Computed values

Crystal & Space group & Case & Method & Defect formation enthalpy ΔHf [eV] \\
\hline
Sr₂TiTaO₆ & P4/mmm & neutral hydrogen in an interstitial position (Hᵢ), relative to the pure elements, supercell of 30 atoms & SevenNet-l3i5 (machine-learned potential) & 2.44 \\